First-principles data

fluorine-containing Σ = 7 (321)[-111] symmetrical tilt boundary in body-centred cubic Mo, solute coverage 1.08 atoms/nm² | RPBE (remark: the same calculation in r2SCAN missed its lab check) | solute segregation energy from its most stable site in bulk Mo to the most favourable segregation site (negative for exothermic segregation) -2.40 eV